Calculated properties

BaY2MnS5 (space group I4/mcm) by r2SCAN shifted to the HSE06 gap => real part of the refractive index at 589 nm with the electric field perpendicular to c 2.74, RI at 589 nm (along c) 2.80
RbTlSe5 (space group Cm) by r2SCAN+rVV10 shifted to the HSE06 gap => refractive index along a* (λ = 589 nm) 3.22, refractive index nb at 589 nm 4.33, RI at 589 nm (along c) 4.84
CaP (calcium monophosphide) (space group P-6m2) by r2SCAN shifted to the HSE06 gap => real part of the refractive index at 589 nm with the electric field perpendicular to c 2.80, RI at 589 nm (along c) 4.56
Ca2MgNpN4 (space group I4/mmm) by r2SCAN shifted to the HSE06 gap => real part of the refractive index at 589 nm with the electric field perpendicular to c 2.65, RI at 589 nm (along c) 2.66
Mg2ZrO4 (space group C2/m) by r2SCAN shifted to the HSE06 gap => refractive index for 589 nm light polarised at an angle of 24° to the a-axis 1.73, refractive index at 589 nm at 40° to the c axis 1.84, refractive index nb at 589 nm 1.85
CsBa2Mn2F11 (space group I4/mmm) by r2SCAN+U shifted to the HSE06 gap => real part of the refractive index at 589 nm with the electric field perpendicular to c 1.54, RI at 589 nm (along c) 1.49
Fr2B2S5 (space group Cmcm) by r2SCAN+rVV10 shifted to the HSE06 gap => refractive index along the a axis at 589 nm 2.20, refractive index nb at 589 nm 1.99, RI at 589 nm (along c) 1.74
Mo2SeS3 (space group P-6m2) by r2SCAN+rVV10 shifted to the HSE06 gap => real part of the refractive index at 589 nm with the electric field perpendicular to c 4.94, RI at 589 nm (along c) 3.28